Crystal	Symmetry	Case	Functional	Remark	Result
BeP4Si2Zn	I-42m, No. 121	wavelength: 940, thickness: 600, diameter: 5, bias: 1.2, gap: HSE06, bands: hse06	AMSET (on HSE06's bands)	-	photodiode electron mobility μ_n 539.1 cm²/(V s); hole mobility in the photodiode 582.9 cm²/(V s)
BaYCuSe3	Cmcm	-	AMSET (on r²SCAN's bands)	-	photodiode electron mobility μ_n 21.3 cm²/(V s); hole mobility in the photodiode 16.1 cm²/(V s)
GaSb3Se6	P2_1/m, No. 11	-	AMSET (on HSE06's bands)	-	photodiode electron mobility μ_n 69.5 cm²/(V s); hole mobility in the photodiode 22.2 cm²/(V s)
RhSSb	P2_13, No. 198	-	AMSET (on HSE06's bands)	-	photodiode electron mobility μ_n 32.8 cm²/(V s); hole mobility in the photodiode 326.1 cm²/(V s)
wallisite As2CuPbS5Tl	-	-	AMSET (on r²SCAN's bands)	-	photodiode electron mobility μ_n 16.1 cm²/(V s); hole mobility in the photodiode 0.9 cm²/(V s)
La3Al5O12	Ia-3d	-	AMSET (on r²SCAN's bands)	-	photodiode electron mobility μ_n 19.9 cm²/(V s); hole mobility in the photodiode 7.9 cm²/(V s)
GeInSe	R-3m, No. 166	-	AMSET (on HSE06's bands)	-	photodiode electron mobility μ_n 2138.6 cm²/(V s); hole mobility in the photodiode 317.1 cm²/(V s)
ScInN2	Pna21	-	AMSET (on r²SCAN's bands)	-	photodiode electron mobility μ_n 173.7 cm²/(V s); hole mobility in the photodiode 6.8 cm²/(V s)
Br2PdTe	P-1, No. 2	-	AMSET (on HSE06's bands)	-	photodiode electron mobility μ_n 40.3 cm²/(V s); hole mobility in the photodiode 13.5 cm²/(V s)
Ba4O9Pt3	P1, No. 1	-	AMSET (on r²SCAN's bands)	-	photodiode electron mobility μ_n 0.7 cm²/(V s); hole mobility in the photodiode 0.5 cm²/(V s)
HfO6Si2	C2/c, No. 15	wavelength: 248, thickness: 2000, diameter: 80, bias: 5, gap: HSE06, bands: semilocal, hole mobility: 29	AMSET (on r²SCAN's bands)	with an input set by hand	photodiode electron mobility μ_n 2.4 cm²/(V s)
Zn3MoN4	Pmn21	-	AMSET (on r²SCAN's bands)	-	photodiode electron mobility μ_n 18.9 cm²/(V s)
Ca2O4Sn	Pbam, No. 55	-	AMSET (on r²SCAN's bands)	-	photodiode electron mobility μ_n 99.6 cm²/(V s); hole mobility in the photodiode 3.7 cm²/(V s)
Ba2P2Se6	P2_1/c, No. 14	-	AMSET (on r²SCAN's bands)	-	photodiode electron mobility μ_n 4.9 cm²/(V s); hole mobility in the photodiode 2.7 cm²/(V s)
CaGeTe2	Pm, No. 6	-	AMSET (on HSE06's bands)	-	photodiode electron mobility μ_n 144.4 cm²/(V s); hole mobility in the photodiode 103.4 cm²/(V s)
MgSe3Zn2	Cc, No. 9	-	AMSET (on r²SCAN's bands)	-	photodiode electron mobility μ_n 295.1 cm²/(V s); hole mobility in the photodiode 24.5 cm²/(V s)
Au3HgI3	C2/m, No. 12	-	AMSET (on r²SCAN's bands)	-	photodiode electron mobility μ_n 19.2 cm²/(V s); hole mobility in the photodiode 15.1 cm²/(V s)
GaGeO3	P-31m, No. 162	-	AMSET (on r²SCAN's bands)	-	photodiode electron mobility μ_n 185.5 cm²/(V s); hole mobility in the photodiode 32.8 cm²/(V s)
2H-MoTe2	P63/mmc	-	AMSET (on HSE06's bands)	-	photodiode electron mobility μ_n 714.0 cm²/(V s); hole mobility in the photodiode 289.8 cm²/(V s)
AlSbTeZn	R3m, No. 160	-	AMSET (on r²SCAN's bands)	-	photodiode electron mobility μ_n 873.2 cm²/(V s); hole mobility in the photodiode 196.0 cm²/(V s)
BeO4Zn3	I-42m, No. 121	-	AMSET (on HSE06's bands)	-	photodiode electron mobility μ_n 195.4 cm²/(V s); hole mobility in the photodiode 15.7 cm²/(V s)
OPYZn	R-3m, No. 166	-	AMSET (on HSE06's bands)	-	photodiode electron mobility μ_n 103.1 cm²/(V s); hole mobility in the photodiode 65.2 cm²/(V s)
Rb2Se4W	Pnma, No. 62	-	AMSET (on HSE06's bands)	-	photodiode electron mobility μ_n 6.5 cm²/(V s); hole mobility in the photodiode 5.2 cm²/(V s)
chalcopyrite As2SiZn	-	-	AMSET (on HSE06's bands)	-	photodiode electron mobility μ_n 590.0 cm²/(V s); hole mobility in the photodiode 480.5 cm²/(V s)
Ho2S3	Pnma, No. 62	-	AMSET (on r²SCAN's bands)	-	photodiode electron mobility μ_n 69.1 cm²/(V s); hole mobility in the photodiode 28.7 cm²/(V s)
Au2GeSe4Sr	I222, No. 23	-	AMSET (on HSE06's bands)	-	photodiode electron mobility μ_n 24.4 cm²/(V s); hole mobility in the photodiode 18.7 cm²/(V s)
Au2BaGeS4	I222, No. 23	-	AMSET (on HSE06's bands)	-	photodiode electron mobility μ_n 40.5 cm²/(V s); hole mobility in the photodiode 20.7 cm²/(V s)
CdMg2Se3	Cmc2_1, No. 36	wavelength: 470, thickness: 500, diameter: 20, bias: 1.2, gap: HSE06, bands: semilocal	AMSET (on r²SCAN's bands)	-	photodiode electron mobility μ_n 156.0 cm²/(V s); hole mobility in the photodiode 9.6 cm²/(V s)
O5Pb2Se	C2/m, No. 12	-	AMSET (on r²SCAN's bands)	-	photodiode electron mobility μ_n 10.0 cm²/(V s); hole mobility in the photodiode 1.5 cm²/(V s)
BaZn2As2	Pnma	-	AMSET (on r²SCAN's bands)	-	photodiode electron mobility μ_n 91.1 cm²/(V s); hole mobility in the photodiode 78.2 cm²/(V s)
BrClNbS2	P-1, No. 2	-	AMSET (on r²SCAN's bands)	-	photodiode electron mobility μ_n 16.0 cm²/(V s); hole mobility in the photodiode 6.7 cm²/(V s)
Bi2SiO5	Cmc21	-	AMSET (on r²SCAN's bands)	-	photodiode electron mobility μ_n 14.6 cm²/(V s); hole mobility in the photodiode 4.0 cm²/(V s)